Computed values

Compound, Space group, System, Functional, Remark, Result
SrRhAs, P63/mmc, -, LDA, -, heat of formation -0.81 eV/atom
YRuCu, "Imma, #74", "(001) biaxial strain, ε∥ = +2%, ε⊥ = 0", PET-OMat-S (machine-learned potential), without LO-TO splitting, maximum zone-center phonon frequency (no LO-TO splitting) 221 cm⁻¹
ScGa2, "Cmcm, #63", -, HSE06, -, lowest optical-branch frequency at the BZ center (negative for an imaginary mode) 41.55 cm⁻¹
Ba2SrCaTe4, Cmmm, -, PBEsol, -, ε(0) 14.7